{"compound": "SnAcH", "space_group": "Cmcm", "method": "DFT-r2SCAN", "field gradient Vzz (Ac) [×10²¹ V/m²]": 7.13, "field gradient's asymmetry (Ac)": 0.87, "field gradient Vzz (Sn) [×10²¹ V/m²]": -16.7, "field gradient's asymmetry (Sn)": 0.44, "field gradient Vzz (H) [×10²¹ V/m²]": -0.12, "field gradient's asymmetry (H)": 0.41}